Computed values

According to r2SCAN meta-GGA, substitutional Si on the Al site (next to 3 Ni) in trigonal NiCuAl4 (P3m1) (1-in-16 replacement) has an average DOS within approximately ±0.4 eV of the Fermi level of 0.344 states/eV per atom.
According to DFT (PBEsol), a neutral vacancy on the Mo sublattice (site 1 of 2) in hexagonal MoN (P6_3/mmc) (biaxially strained by -0.8% in the (0001) plane, cell of 32 atoms) has an average DOS within approximately ±0.4 eV of the Fermi level of 0.374 states/eV per atom.
According to DFT (PBEsol), a neutral vacancy on the Sn sublattice (site 2 of 5) in monoclinic SiSn (Cm) (30-atom supercell) has an average DOS within approximately ±0.4 eV of the Fermi level of 0.241 states/eV per atom.
At the DFT (PBE) level, HfZr3CN3 (R3m) shows an average DOS within approximately ±0.4 eV of the Fermi level of 0.299 states/eV per atom.
According to DFT (PBEsol), monoclinic Hf5ZrN6 (P2/m) has an average DOS within approximately ±0.4 eV of the Fermi level of 0.295 states/eV per atom.
At the PBE+D2 level, Zr2FeB2 (P4/mbm) shows an average DOS within approximately ±0.4 eV of the Fermi level of 0.422 states/eV per atom, a spin polarization ratio near the Fermi energy of 5.42 % and a maximum site-projected spin moment of 0.500 μB.
At the rev-vdW-DF2 level, Bi substituting for Te (next to 3 Zr) in ZrSnTe4 (P-3m1) (25% Bi) shows an average DOS within approximately ±0.4 eV of the Fermi level of 0.641 states/eV per atom.
According to r2SCAN meta-GGA, a neutral B vacancy in Fe2B (I4/mcm) (24-atom cell) has an average DOS within approximately ±0.4 eV of the Fermi level of 0.568 states/eV per atom, a spin polarization ratio near the Fermi energy of -35.37 %, a net μ_spin per cell of 35.94 μB and a maximum site-projected spin moment of 2.449 μB.